{"compound": "YNiSi2", "space_group": "R-3m", "method": "DFT (r2SCAN)", "bulk modulus [GPa]": 127}